DFT results

HSE06 gives a Bi_Zn center in wurtzite zinc monoxide [P6₃mc, #186] (charge +2, spin 1/2, about C3v symmetry, nucleus: O with 3 Zn at 2.05 to 2.08 Å and 1 Bi at 2.10 Å, with the most spin, mean of 3 alike) a smallest-magnitude principal value of the ¹⁷O hyperfine tensor of -29.6 MHz, a ¹⁷O A-tensor eigenvalue of intermediate magnitude of -30.0 MHz, a ¹⁷O HFC principal value Aii (greatest in magnitude) of -132 MHz and a core-polarization contribution to the ¹⁷O isotropic hyperfine coupling constant of 28.4 MHz.
r2SCAN+rVV10 predicts that a shorted capacitor of polar (Pca21) Hf0.5Zr0.5O2 (001) between Mo(110) electrodes (8 cation planes thick, ordered alloy, bcc Mo strained to fit the film, abrupt single-domain model, polarization counted from cubic fluorite, with Ru in place of the metal of the electrode's first plane at its top interface, polarized toward the top interface, planes counted from the interface that the polarization points away from) (remark: not checked against measurements; an electrode reconstructed) has an average Bader charge of the cations in cation plane 7 of 2.67 e and an average Bader charge of the cations in cation plane 8 of 2.41 e.